crystal; symmetry; system; measured; method; calculated smallest direct gap [eV]
MgAl2O4 spinel; Fd-3m; at 1.5 GPa; -; HSE06@PBE; 7.158
Ga3InSe3S; #156; -; -; HSE06@PBE; 1.413
BiAlO4; #154; on the lattice of AlSbO4; -; PBE0@PBE; 3.581
AlGaInN3; #9; -; -; PBE0; 3.425
hexagonal Ge2Sb2Te5; P-3m1; +1.2% shear strain between [0001] and [1-100]; unstrained Ge2Sb2Te5 (hexagonal, P-3m1): optical gap 0.5 eV; rev-vdW-DF2; 0.283
SnHfS2Se2; #156; -1.2% biaxial strain in the (0001) plane; -; PBE0; 2.640
Sc6InN7; C2/m; -; -; r2SCAN+rVV10; 1.313
InScN2; #123; +1% uniaxial strain along [110]; -; r2SCAN0; 2.941